crystal & symmetry & method & d_min(Zr–any atom) [Å] \\
\hline
ZrO2 & C2/m & DFT (r2SCAN) & 1.928 \\